Task: estimate the MACE-MPA-0 (machine-learned potential) result for La₂NiS₆Si [P4/mmm].
Answer: formation enthalpy -1.10 eV per atom

Q: What does PBEsol give for a 2D form of ordered W₀.₅Mo₀.₅S₂ (+0.8% uniaxial strain along a shortest lattice vector)?
A: The transverse in-plane strain ε_trans is -0.177 %.

Task: estimate the PBE+D3 result for LiAsBr4 [C2/m].
Answer: electron band mass 0.54 m_e

Q: What does PBE+U give for Cr₈LiO₁₃ [R-3]?
A: The mean atomic volume is 11.1 Å³/atom.

Q: What does PBE give for SrCu2B2O6 [I4/mcm] (+3% biaxial strain in the (100) plane) (remark: not the ground state; doubtful)?
A: The maximum atom-resolved spin moment is 0.001 μ_B, the strain-induced change in total energy is 5.684 meV atom⁻¹ and the mean in-plane stress (negative in compression) is 3.750 GPa.

Task: estimate the LDA result for CrMo₂N₃ [Cmc2₁] (+1.2% biaxial strain in the (001) plane).
Answer: theoretical electronic band gap 0.00 eV

Task: estimate the GW (G₀W₀@PBE) result for zinc-blende InP [F-43m].
Answer: theoretical electronic band gap 1.21 eV
When it is measured, the band gap is 1.35 eV (300 K).

Q: What does rSCAN give for TaMoS4 [P-6m2] (+1.5% biaxial strain in the (0001) plane)?
A: The D(E) averaged from about 0.2 eV below to about 0.2 eV above E_F is 0.394 states/eV per atom.